V2PdPt3 (No. 65) was studied in r2SCAN meta-GGA, where its n(V 3d) per atom summed over filled states equals 3.8, its centroid of the occupied V 3d PDOS (E_F = 0) equals -2.14 eV, its n(Pd 4d) per atom summed over filled states equals 9.2, its centroid of the occupied Pd 4d PDOS (E_F = 0) equals -3.53 eV, its n(Pt 5d) per atom summed over filled states equals 8.9 and its centroid of the occupied Pt 5d PDOS (E_F = 0) equals -4.02 eV.
Within r2SCAN meta-GGA, Ti3Ni2IrAl3 (P-62m) is found to have a Bader volume averaged over Ti sites of 10.6 Å^3, a Bader volume averaged over Ni sites of 20.8 Å^3, a Bader volume averaged over Ir sites of 29.3 Å^3 and a Bader volume averaged over Al sites of 8.7 Å^3.
La2Ni5Cu5 (No. 47) was studied in r2SCAN meta-GGA, where its volume equals 15 A^3/atom.
Cs3CuBr5 (No. 72) was studied in HSE06 hybrid DFT, where its highest Cu on-site moment magnitude within atom-centered spheres equals 0.63 μ_B.
Th5Pb3 (P63/mcm) was studied in r2SCAN meta-GGA, where its n(Th 6d) per atom summed over filled states equals 2.9, its centroid of the occupied Th 6d PDOS (E_F = 0) equals -1.53 eV, its n(Th 5f) per atom summed over filled states equals 0.4, its centroid of the occupied Th 5f PDOS (E_F = 0) equals -1.14 eV, its n(Pb 6s) per atom summed over filled states equals 1.4 and its centroid of the occupied Pb 6s PDOS (E_F = 0) equals -8.71 eV.
MoGe2 (Pnma) was studied in r2SCAN meta-GGA, where its average Bader charge of Mo equals 0.44 e and its average Bader charge of Ge equals -0.22 e.
Within r2SCAN meta-GGA, CuAuSi2 (P2/m) is found to have a theoretical band gap including spin-orbit coupling of 0.00 eV.
Within HSE06 hybrid DFT, ScSnMoO6 (P42nm) is found to have a highest Mo on-site moment magnitude within atom-centered spheres of 0.53 μ_B.
Cs4Re6Se13 (No. 15) was studied in r2SCAN+rVV10 shifted to the HSE06 gap, where its static refractive index n(0) equals 2.76, its ε_inf equals 7.59, its refractive index at 589 nm equals 3.15, its zero-frequency electronic birefringence Δn(0) equals 0.094, its birefringence at 589 nm equals 0.149 and its threshold energy for direct absorption of 1 per micrometer equals 2.13 eV.
TlSnVI6 (No. 149) was studied in r2SCAN+U+rVV10, where its average Bader charge of Tl equals 0.61 e, its average Bader charge of Sn equals 1.09 e, its average Bader charge of V equals 1.28 e and its average Bader charge of I equals -0.50 e.
CaPtSi (P213) was studied in r2SCAN meta-GGA, where its theoretical band gap including spin-orbit coupling equals 0.00 eV.
Hf8RuTe6 (Pmmn) was studied in r2SCAN meta-GGA, where its n(Hf 5d) per atom summed over filled states equals 3.1, its centroid of the occupied Hf 5d PDOS (E_F = 0) equals -2.39 eV, its n(Ru 4d) per atom summed over filled states equals 7.3, its centroid of the occupied Ru 4d PDOS (E_F = 0) equals -2.90 eV, its n(Te 5s) per atom summed over filled states equals 1.7 and its centroid of the occupied Te 5s PDOS (E_F = 0) equals -12.26 eV.
Within r2SCAN meta-GGA, La2Mg16Ru (No. 160) is found to have a n(La 5d) per atom summed over filled states of 2.9, a centroid of the occupied La 5d PDOS (E_F = 0) of -1.42 eV, a n(La 4f) per atom summed over filled states of 0.2, a centroid of the occupied La 4f PDOS (E_F = 0) of -1.27 eV, a n(Ru 4d) per atom summed over filled states of 7.9 and a centroid of the occupied Ru 4d PDOS (E_F = 0) of -1.68 eV.
Within r2SCAN meta-GGA, SmIrIn (No. 189) is found to have a ρλ along the worst axis of 27.3 ×10⁻¹⁶ Ω m².
GdMg2Ag (No. 225) was studied in r2SCAN meta-GGA, where its optical dielectric constant (real part, 633 nm) equals 0.68 and its imaginary relative permittivity (2nk) at 633 nm equals 15.
K2BiUO6 (P4/m) was studied in HSE06 hybrid DFT, where its theoretical direct band gap equals 2.00 eV, its theoretical band gap including spin-orbit coupling equals 1.86 eV and its theoretical E_g^dir (with SOC) equals 1.91 eV.